crystal; space group; method; density of states effective mass for electrons [m_e]; N_C (300 K) [cm⁻³]; CB1–CB2 separation within the CBM spin channel [eV]; m_h* [m_e]; hole density-of-states effective mass [m_e]; effective valence band density of states (300 K) [cm⁻³]
TlSr2FeO5; Cmc21; r2SCAN+U; 0.44; 7.2e+18; 0.97; 2.7; 5.2; 3e+20
RbCrP2Se5S2; C2; r2SCAN+rVV10; 8.8; 6.6e+20; 0.01; 1.7; 4.3; 2.2e+20